Simulation summary

At the PET-MAD-S 1.6 (machine-learned potential) level, In3GaN4 in P63mc shows an energy relative to the P2/m structure of -288.4 meV/atom.
At the r²SCAN level, HgCdSeTe in Pmm2, orthorhombic (-4.5% biaxial strain in the (010) plane, other dimensions held) shows a computed band gap of 0.22 eV.
According to r²SCAN, Sn$_{2}$FeNbO$_{6}$ in P4/mmm, tetragonal (remark: doubtful: it includes the strain energy of another functional's geometry) has a formation energy of -1.75 eV/atom.
At the GGA-PBE level, PbCdS$_{2}$ in Cm, monoclinic shows a lattice constant a of 21.11 Å, a lattice constant b of 4.069 Å, a lattice constant c of 7.048 Å, a density of 6.695 g/cm³, a mean distance to the nearest neighbour of 2.807 Å and a β of the conventional cell of 109.4 °.
Measurements on unstrained MgSiO3 (enstatite, Pbca) find a band gap of 8.8 eV (300 K, normal-incidence specular reflectance). According to PBE+D3, MgSiO3 in Cm (+1.5% biaxial strain in the (100) plane, other dimensions held) has a computed smallest direct gap of 1.454 eV.
At the vdW-DF-cx level, Cu2ZnSnS4 in I-42m shows an elastic constant C44 of 39.66 GPa.
According to MS2, TaWSe2Te2 in P-6m2 (at 6 GPa) has a density of states within about 0.2 eV of the Fermi level of 0.494 states/eV per atom.
According to mBJ, Zn2SiGeN4 in Pc (+2% biaxial strain in the (001) plane, other dimensions held) has a mean electron effective mass of 0.29 m_e.
According to GGA-PBEsol, Pb3SnSTe3 in P4/mmm (-0.5% biaxial strain in the (001) plane) has a volume of 30.7 Å³/atom.
At the GGA-PBE level, YSc2N3 in C2/m (-1.5% uniaxial strain along [010]) shows a density of states within about 0.4 eV of the Fermi level of 0.040 states/eV per atom.
At the SevenNet-l3i5+D3(BJ) (machine-learned potential) level, LaH2F in P6/mmm (-2% uniaxial strain along [11-20]) shows a volume of 16.3 Å³/atom.
At the PBE+D3(BJ) level, TiSiS2 in Pmm2 shows a computed band gap of 0.00 eV.